Calculated properties

Calculations on atomic hydrogen adsorbed on the (0001) surface of Ru (space group P6_3/mmc, hexagonal) (unreconstructed, with the A step (close-packed, with a square microfacet), on the vicinal (01-19) surface with terraces 10.5 Å wide on average, between A and B steps in turn, one H per 8.1 Å of step, with H at the step, in an fcc hollow, bonded to 1 Ru of the step's foot and 2 Ru of the terrace) with DFT (PBEsol) (remark: not checked against measurements) yield an E − E(most stable terrace site) of 0.04 eV.

Calculations on a gain peak (mostly the symmetric Si-H stretch of SiH2 bonded to two Si) in the infrared difference spectrum (after less before, reacting groups only, field normal to the surface, 20 cm-1 line width) of the step Si2H6(g) → Si2H5* + H* (at an adatom and the nearest rest atom (bare Si and bare Si)) on clean Si(111)-2×2 with adatoms (1.5 nm² surface cell) with r²SCAN+rVV10 (remark: not checked against measurements; this method's intensities are noisy on Si and Ge, and weak ones by twofold or more; the product may have lower forms) yield an infrared intensity per cell of a single line as high as the gain peak of 2.7 km/mol.

Calculations on Fe replacing Zr (Fe(Zr)) in monoclinic ZrO2 (charge +1, spin 5/2, about C1 symmetry, nucleus: O with 1 Fe at 2.07 Å and 3 Zr at 2.11 to 2.24 Å, 2.07 Å from the atom with the most spin) with DD-PBE0 on HSE06 geometries yield an isotropic hyperfine interaction with the oxygen-17 nucleus of -13.3 MHz, an anisotropic part b of the ¹⁷O hyperfine interaction (A∥ = a_iso + 2b) of -3.42 MHz, a ¹⁷O CQ of -1.87 MHz and a spin-up minus spin-down electron count in the atom's Voronoi cell of 0.117 electrons.

With PBEsol on r²SCAN geometries, we obtain for Cu(i) diffusion in Ti2N (space group P4_2/mnm, tetragonal) (remark: not checked against measurements) an Em along [001] of 0.33 eV, a migration barrier in all three dimensions of 2.88 eV and a highest saddle-point energy along the Cu diffusion path relative to bulk Cu of 3.61 eV.

With ωB97M-V//ωB97X-D3(BJ), we obtain for gaseous Mo(NMe2)4 (name: tetrakis(dimethylamido)molybdenum) a Mo 4d character of the orbital vacated on vertical ionization of 91 %, a C 2p character of the orbital vacated on vertical ionization of 6 % and a hole-orbital RMS radius (vertical ionisation) of 1.4 Å.

With r2SCAN meta-GGA, we obtain for the Ru-F pair (Ru on Al's site and F off-centre on a vacant Al site) in Al (space group Fm-3m) (108-site supercell, 3.37 Å apart, on lattice sites 3.99 Å apart, sharing 2 host neighbours, F beside 3 Al) a change in relaxation volume upon pair formation of 0.8 Å³, a max. displacement of a matrix atom of 0.18 Å, a QTAIM atomic charge q(Ru) of -3.15 e, a minimum Ru-Al distance of 2.72 Å, a distance of the ruthenium atom from its nominal lattice position of 0.03 Å and a QTAIM atomic charge q(F) of -1.04 e.

Calculations on the reaction Mo(PhEt)2 → C16H19Mo* + H* (by C-H scission; Mo(PhEt)2 = bis(ethylbenzene)molybdenum) at a full inhibitor layer of ethanol (bound by EtOH → C2H5O* + ½ H2; 5.9 per nm²) on bare Mo(110) (1.54 nm² cell, gas at 10 Pa) with transition-state theory on rev-vdW-DF2//r²SCAN+rVV10 (remark: not checked against measurements; an unconfirmed saddle; with estimated vibrations) yield an Arrhenius parameter Ea for the rate constant from the adsorbed state at 250 °C of 0.99 eV, a log10 of the surface reaction rate constant relative to the adsorbed state, k in s⁻¹, T = 250 °C of 2.9, a log10 of the backward rate constant (s⁻¹) at 250 °C of 3.9 and a log10 of the probability of reaction per gas-surface collision at 250 °C of -12.5.

Calculations on the aqueous reaction Si(NH2)F2-NHSiH3 + HF + H3O⁺ (Si–N cleavage, silicon nitride cluster model) (associative route in 1 M pre-associated etchant with 3 extra explicit solvent waters) with r²SCAN-D4/SMD//B3LYP-D4 (remark: this method missed its lab check) yield a G_rel of the 3rd intermediate (adduct, T = 25 °C, zero at isolated reactants) of -51.9 kJ/mol, a Gibbs energy of the fourth transition state relative to the separated reactants (Si-F forms and 2 H transfers, 25 °C) of -27.4 kJ/mol, a ΔG for forming the fourth intermediate, an adduct, from the isolated reactants at 25 °C of -98.7 kJ/mol, a ΔG of TS5 (Si–N cleavage) vs. separated reactants at 25 °C of -54.9 kJ/mol and a ΔG(separated reactants → product complex) at 25 °C of -107.8 kJ/mol.

With transition-state theory on rev-vdW-DF2//r²SCAN+rVV10, we obtain for the reaction Sb (adatom) + As (top layer) → Sb (top layer) + As (adatom) (an adatom's exchange into the top layer) on clean (110) surface of AlAs (1.36 nm² supercell) (remark: not checked against measurements; a lower path may exist) a log10 of the rate coefficient for crossing the barrier, in s⁻¹, at 400 °C of 2.6, a log10 of the rate coefficient for crossing the barrier, in s⁻¹, at 550 °C of 4.4 and a log10 of the rate coefficient for crossing the barrier, in s⁻¹, at 700 °C of 5.6.

Calculations on the etch step (*Ge)2(*GeF)GeF + HF(g) → (*Ge)(*GeF)GeF2 + *GeH (HF breaking the Ge-Ge back bond) on (2×1) Ge(100) with one fluorine atom chemisorbed on each atom of the surface dimers (cell area 1.28 nm²) with r²SCAN+rVV10 yield a length of the new germanium–fluorine bond in the reaction product of 1.73 Å and a length of the new germanium–hydrogen bond in the reaction product of 1.53 Å.

Calculations on In replacing Ge (In(Ge)) in ordered Ge0.25Si0.75 (space group P-4m2, tetragonal) (chemically ordered alloy) with HSE06 hybrid DFT (remark: this method missed its lab check) yield a most positive stable charge state of 0.00 e and a q_min (lowest stable charge state) of -1 e.

With ωB97X-D3(BJ), we obtain for gaseous LuF2 (name: lutetium difluoride) a harmonic wavenumber of normal mode 1 of 3 in order of increasing frequency of 121 1/cm, a harmonic wavenumber of normal mode 2 of 3 in order of increasing frequency of 577 1/cm and a harmonic wavenumber of normal mode 3 of 3 in order of increasing frequency of 600 1/cm.

Calculations on an In atom (bonded to 5 O at 2.06 to 2.31 Å) in amorphous indium zinc oxide with an atomic In:Zn ratio of 1:1 (defect-free quenched configuration #4) with r²SCAN with semicore states (remark: such values missed their lab check, which had only other elements; a learned potential made the glass) yield a C_Q (e²qQ/h) of ¹¹⁵In of 219 MHz.

With r²SCAN+rVV10, we obtain for an O atom (in O2; bonded to O, and to Al of the surface; one of 2 alike) of reacted H2O2 (split into O2 (on Al) and 2 × H (on N)) on clean (10-10)-oriented AlN surface (areal coverage of 1.08 per square nanometer) (remark: other products may be lower) an O–O bond length of 1.50 Å, a d(O–Al_surf) of 1.77 Å and a vertical distance above the highest heavy atom of the adsorbate-free surface of 1.7 Å.

With r²SCAN-D4/SMD//B3LYP-D4 with no outer waters, we obtain for the aqueous conversion of [Cu(C3H6NO3)(H2O)2] (distorted seesaw, singlet, ligand bound by 1 alcohol OH and 1 amine N, protonated at coordinated alcohol O) to [Cu(C3H6NO3)(H2O)] (T-shaped, singlet, ligand bound by 1 amine N and 1 carboxyl O, protonated at alcohol O) (balanced by liquid water; ligand, in any protonation state: L-serinate) (remark: not checked against measurements; a structure keeps a stray imaginary mode) a ΔG° at 25 °C of -5.8 kJ/mol.

With LAK ΔSCF on r²SCAN geometries, we obtain for the O atom (of those within 4 Å) whose 1s level changes most at interstitial H (charge -1) in amorphous oxide with a metal composition of In:Ga:Zn = 2:1:1 (remark: not checked against measurements; a learned potential made the glass; without the cell's charged background, about 0.2 eV higher per unit of positive charge; some sites include a lasting rearrangement of the glass; most sites probably have a lower form) an average O 1s chemical shift from the mean oxygen binding energy in the defect-free film (27 sites) of -0.37 eV, a minimum ΔEB(O 1s) over 27 sites, referenced to the mean for O in the defect-free film of -0.98 eV, an Eb(O 1s, highest of 27 sites) − Eb(O 1s, defect-free film mean) of 0.54 eV, an O 1s ⟨ΔEb⟩ over the 3 sites with bonds to 2 In, 1 Ga and 1 Zn (zero at the mean O binding energy of the film without defects) of 0.09 eV, a mean O 1s binding-energy shift of the 5 sites coordinated by 2 In and 1 Zn, referenced to the mean for O in the defect-free film of -0.69 eV and a mean O 1s binding-energy shift of the 3 sites coordinated by 2 In and 2 Zn, referenced to the mean for O in the defect-free film of -0.72 eV.

With HSE06 ΔSCF on r²SCAN+rVV10 geometries, we obtain for a Hf atom (in C2H10HfN3; bonded to 3 N, and to 3 N of the surface) of the adsorbed product of the step N-Hf(NH2)(NMe2)2* + NH3 → N-Hf(NH2)2(NMe2)* + HNMe2 (earlier: Hf(NMe2)4 binds at N-H and loses NMe2 as HNMe2, then NH3 replaces the grafted group's NMe2 with NH2, releasing HNMe2) on β-Si3N4(0001) with 6.0 NH2 and 6.0 NH per nm² (coverage 0.67 per nm²) (remark: not checked against measurements; the product may have lower forms; less sure for a transition metal in a compound) a shift of the Hf 4f7/2 core-electron binding energy (CEBE) from that of Hf bonded to 4 N in an isolated Hf(NMe2)4 molecule of -1.04 eV.

With r²SCAN+rVV10, we obtain for one Bi atom on a perfect, vacancy-free 1H-WSe2 ML sheet (freestanding) (transition-state structure for through-plane migration across the sheet) a sheet distortion energy (E_dist) of 7.91 eV.

With ωB97M-V//PBE0-D3(BJ), we obtain for the gas-phase reaction Ir(Me-amd)(chd) + H2 → IrH(chd) + HMe-amd (Me-amd: N,N'-dimethylacetamidinato, chd: 1,3-cyclohexadiene) (remark: not checked against measurements) an enthalpy of reaction at 298 K of 138.3 kJ/mol, a G(products) − G(reactants) at 298 K and 1 bar of 118 kJ/mol, a G(products) − G(reactants) at 500 K and 1 bar of 102 kJ/mol and a G(products) − G(reactants) at 700 K and 1 bar of 86 kJ/mol.

Calculations on a rearranged form of bare β-Ga2O3(010), after replacing 5.1 O per nm² by 2 Cl each (1.37 nm² cell) with r²SCAN+rVV10 (remark: a rebuilt layer, which a real surface needn't reach; from a provisional projection) yield an ICOHP(Cl-Ga), mean for added Cl bonded to 1 Ga of -7.08 eV and a mean Cl-Ga bond order (ICOBI) for added Cl bonded to 1 Ga of 0.90.

Calculations on (3-aminopropyl)triethoxysilane adsorbed on Si0.5Ge0.5(100)-(2×1), with one H on each dimer atom (coverage 0.41 per nm², intact) with ωB97M-V//r²SCAN+rVV10 (remark: not checked against measurements; one random arrangement of the alloy) yield an adsorption energy, defined as E(adsorbate/surface) − E(surface) − E(free adsorbate) of -0.80 eV.

Calculations on wurtzite AlN doped with 16.7% Lu on the cation sites ((0001) film, εxx = εyy = 0%, single SQS cell (Al40Lu8N48), lowest unconstrained switching pathway found, 48 f.u. switched) with HSE06 on r²SCAN+rVV10 geometries (remark: not checked against measurements) yield an energy barrier to polarisation reversal, ΔEb of 72.0 meV per formula unit.

With r²SCAN+rVV10, we obtain for the reaction O-Hf(NMe2)3* + O3 → O-Hf(NMe2)2(NMeCH2-OOOH)* (oxidant's insertion; following O-H* + Hf(NMe2)4 → O-Hf(NMe2)3* + HNMe2; the grafted Hf is bonded to two O of the surface) on hydroxylated m-HfO2(-111) (2.3 terminal OH nm⁻², 2.3 bridging OH nm⁻²) (1.31 nm² supercell) a difference in zero-point energy between the product and the separated reactants (product minus reactants) of 0.14 eV.

Calculations on the gas-phase ion-pair formation e⁻ + HfF4(C2H4) → HfF3(C2H4)⁺ + F⁻ + e⁻ with r²SCAN-D4//ωB97X-D3(BJ) (remark: not checked against measurements) yield a 0 K thermochemical threshold energy of 9.93 eV.

With PBEsol on HSE06 geometries, we obtain for As on N's site in wurtzite GaN (space group P63mc) (charge +1, spin 1/2, about C1 symmetry, nucleus: Ga with 3 N at 1.92 to 1.93 Å and 1 As at 2.29 Å, 2.29 Å from the atom with the most spin) a CQ(⁶⁹Ga) of 14.9 MHz and a spin-up minus spin-down electron count in the atom's Voronoi cell of 0.002 electrons.

Calculations on polar orthorhombic ZrO2 (space group Pca2_1) with 6.25% of the cations replaced by Y and 6.25% by Ta ((001) film, 0% biaxial strain, Zr28Y2Ta2O64 SQS cell, homogeneous polarization switching via the tetragonal phase) with DFT (PBEsol) (remark: not checked against measurements) yield a ΔE(reversed − initial), same dopant site occupancy of -3.5 meV per formula unit and a spontaneous polarisation along c, taken as half the switched charge of 53.6 μC/cm².

Calculations on Cl on C's site next to N on C's site in 4H-SiC (space group P63mc) (4H polytype, charge 0, on the C site with 4 Si at 1.88 to 1.90 Å) with r2SCAN meta-GGA (remark: such values missed their lab check; the frozen core may make Si's shifts 10 to 20% too large) yield a Si 2p initial-state CLS (binding-energy scale, perfect-crystal reference) of one atom at a distance of 1.8 Å from the defect centre of 0.05 eV, an initial-state Si 2p core-level binding energy shift relative to the defect-free crystal for an atom 2.5 Å from the defect center (4th highest value among 4 inequivalent site types at that distance) of 0.38 eV, an initial-state chemical shift of the silicon 2p binding energy, referenced to the perfect host, for the atom with the 3rd highest value among 4 distinct kinds located 2.5 Å from the centre of the defect of 0.44 eV, an initial-state Si 2p core-level binding energy shift relative to the pristine crystal for an atom 2.5 Å from the defect center (2nd highest value among 4 inequivalent site types at that distance) of 0.94 eV, an initial-state Si 2p BE shift vs. pristine bulk (one atom at 2.5 Å from the defect center, highest-valued of 4 distinct environments there) of 1.01 eV and a Si 2p initial-state CLS (binding-energy scale, perfect-crystal reference) of one atom at a distance of 3.7 Å from the defect centre of -0.20 eV.

Calculations on a Si atom (in C2H6Si; bonded to 2 C, and to 2 Co of the surface) of the adsorbed product of the step SiMe3* → SiMe2* + Me* (earlier: SiMe3(NMe2) dissociates at its bond to NMe2) on adsorbate-free Co(0001) (areal coverage of 1.19 per square nanometer) with r²SCAN+rVV10 (remark: the product may have lower forms) yield a shortest Si–C bond length of 1.89 Å, a longest Si–C bond of 1.90 Å, a d_min(Si_ads–Co_surf) of 2.28 Å, a longest Si–Co(surf) bond length of 2.29 Å and a vertical distance above the highest heavy atom of the adsorbate-free surface of 1.9 Å.

With HSE06 hybrid DFT, we obtain for polar orthorhombic (Pca21) ZrO2 with Sc on 6.25% of the cation sites and V on 6.25% of the cation sites (stress-free, one quasi-random Zr28Sc2V2O64 cell) (remark: not checked against measurements; the polar phase is strongly distorted) an average high-frequency dielectric constant ε∞ of 4.74.

Calculations on the gas-phase dissociative electron attachment e⁻ + GaMe(OSiMe3) → GaMe + OSiMe3⁻ with B2GP-PLYP-D3(BJ)//ωB97X-D3(BJ) (remark: not checked against measurements) yield a 0 K thermochemical threshold energy of 0.28 eV.

With DFT (PBEsol), we obtain for molybdenum cluster (4 atoms) on SiO2 (α-cristobalite, (101) surface, 4.9 NH2 per nm²) (adsorbed without reacting with the surface) (remark: the same calculation in r2SCAN+rVV10 missed its lab check; may include a change of the surface itself; the surface is metastable, as it has a lower form) an energy of the heaped or upright form less the flat-lying form of -1.01 eV.

With PBEsol + defect scattering theory, we obtain for chlorine displaced off-center from the vanadium lattice site in Al3V (space group I4/mmm, tetragonal) (tetragonal D0_22-ordered, space group I4/mmm (No. 139)) (remark: not checked against measurements; only the initial slope, as a whole at.% may add far less) an isotropic average of the dilute-limit defect resistivity per at.% of 124 μΩ cm per at.%.